Computed values

- CrPt2Pd (P4/mmm): HISS DOS within ~0.4 eV of EF 0.534 states/eV per atom, spin polarisation near the Fermi level 52.82 %, max. atomic spin moment ms 3.614 μ_B